First-principles data

WIr (P4/mmm), (110) surface, 9.7 Å film | r2SCAN+SOC | density of states within about 0.2 eV of the Fermi level 0.730 states/eV per atom
Hf4S2Se5Te (Pm), neutral Te monovacancy, 48-atom cell, from the pure elements | r2SCAN+D3(BJ) (remark: doubtful) | formation energy 2.79 eV
SnGe3P4 (C2/m) | PET-OMat-S (machine-learned potential) (remark: doubtful: it includes the strain energy of another functional's geometry) | formation energy 0.03 eV per atom
intermetallic Rh3In (I4/mmm), Zn atom occupying an In lattice site, 1 in 8 | HISS | density of states within about 0.4 eV of the Fermi level 0.447 states/eV per atom
thallium gold sulfide (Tl2Au4S3) (Pmmn), neutral Tl monovacancy, 36-atom cell | PBE0 (remark: doubtful) | net spin moment of the cell 0.000 μB | largest spin moment on one atom 0.000 μB
α-tin, substitutional Re dopant, 1 in 32 | r²SCAN | lattice constant a 6.531 Å | mean distance from the doped site to its 4 nearest neighbours 2.602 Å | change in volume per atom -1.658 %
copper zinc germanide (Cu6Zn5Ge) (P2/m) | BEEF-vdW | density of states within about 0.4 eV of the Fermi level 0.258 states/eV per atom
Ga2In2PAs3 (Pm), Sb atom occupying a P lattice site, 1 in 4 | DD-r2SCANH | calculated widest gap near the Fermi level 0.866 eV | calculated gap between filled and empty levels 0.866 eV
intermetallic Ag6Cu (Fmmm) | r²SCAN | volume 16.5 Å³ per atom
scandium palladium phosphide (ScPdP) (Pnma), (001) surface plane, 3.7 Å film | HSE06 | ionization potential 3.96 eV
MoHf3C2Si2 (P3m1), neutral Si monovacancy (next to 3 Hf and 3 Mo), 32-atom cell, from the pure elements | r²SCAN | formation energy 2.18 eV
magnesium scandium oxide (MgSc2O) (R3m), (11-20) surface plane, 4.8 Å film | LDA | density of states within about 0.2 eV of the Fermi level 1.209 states/eV per atom
AuAg4 (R-3m), (10-11) surface, 4.9 Å film | HSE06 | density of states within about 0.2 eV of the Fermi level 0.251 states/eV per atom
intermetallic MoCu3RuNi3 (Pmm2) | r²SCAN | density of states within about 0.4 eV of the Fermi level 1.083 states/eV per atom | shear modulus (Hill average) 63.26 GPa | Young's modulus (Hill average) 172.9 GPa | energy of mixing from MoRu4Ni3 and MoCu4Ni3 in the Pmm2 structure 75.26 meV/atom | Poisson's ratio (Hill average) 0.366 | longitudinal speed of sound in a polycrystal 5.541 km/s
KGaCr2O8 (C2/m), neutral K interstitial, 36-atom cell | mTASK | calculated widest gap near the Fermi level 2.676 eV | calculated gap between filled and empty levels 0.000 eV
CdCuAgSiTe4 (I-4), Ga atom occupying a Si lattice site, 1 in 5 | PBEsol | calculated widest gap near the Fermi level 0.267 eV | calculated gap between filled and empty levels 0.000 eV
SrLa3LiMg (I4/mmm) | PET-OMat-S (machine-learned potential) | bulk modulus 23 GPa
germanium phosphide, 2D sheet | PBEsol | ionization potential 5.82 eV
sodium palladium selenide (Na2PdSe2) (Cmc2_1), (100) surface plane, 7.4 Å film | LDA | calculated smallest direct gap 0.353 eV
intermetallic AgCu3In (P-1), neutral In monovacancy, 30-atom cell, from the pure elements | PBEsol | formation energy 1.45 eV
intermetallic Pd3AuZn4 (110) (P4/mmm), 10.2 Å film | r2SCAN+SOC | work function 4.62 eV
La4Pt3Cu (Pmm2), Pd substituting for Pt (site 3 of 3), 1 in 12 | BEEF-vdW | density of states within about 0.4 eV of the Fermi level 0.844 states/eV per atom
intermetallic Hf6CuZn5 (C2/m), Au atom occupying a Zn lattice site (site 1 of 3), 1 in 10 | LDA | density of states within about 0.4 eV of the Fermi level 0.694 states/eV per atom
Si4Ge3Sn (Pmm2), neutral antisite Ge on the Sn sublattice, 32-atom cell, from the pure elements | PBEsol | formation energy -0.30 eV